We ran r2SCAN on La3Pt4Si2 [C2/m] and found that its elastic tensor component C$_{46}$ is -7.0 GPa.

When Mn3In2Sb3O14 [C2/m] is calculated with r²SCAN+U, the elastic tensor component C$_{11}$ is 293 GPa, the elastic tensor component C$_{12}$ is 115 GPa, the elastic tensor component C$_{13}$ is 119 GPa, the elastic tensor component C$_{22}$ is 335 GPa, the elastic tensor component C$_{23}$ is 123 GPa and the elastic tensor component C$_{33}$ is 252 GPa.